Calculated properties

Task: estimate the GGA-PBE result for tetragonal Ag3Cu3N2 [#115].
Answer: cell parameter a 4.092 Å, lattice constant c 8.158 Å, crystallographic density D_x 6.590 g/cc, mean distance to the closest neighbouring atom 2.008 Å, shortest bond length from Cu to its first coordination sphere 1.898 Å and longest center-to-vertex distance in the Cu coordination polyhedron 2.046 Å

Task: estimate the PBE+D3(BJ) result for 2H-SnS2 [P-3m1].
Answer: electron band mass 0.39 mₑ

Q: What does B3LYP give for monoclinic WMo3O12 [#6] ((001) biaxial strain, ε = +2.4%)?
A: The calculated direct gap E_g,dir is 4.229 eV.

Q: What does GGA-PBE give for monoclinic Mg3Be3Zn2S8 [#12] (at a pressure of 8 GPa)?
A: The cell parameter a is 22.79 Å, the b is 3.369 Å, the lattice constant c is 6.087 Å, the crystallographic density D_x is 3.486 g/cc, the mean distance to the closest neighbouring atom is 2.304 Å and the shortest bond length from Mg to its first coordination sphere is 2.437 Å.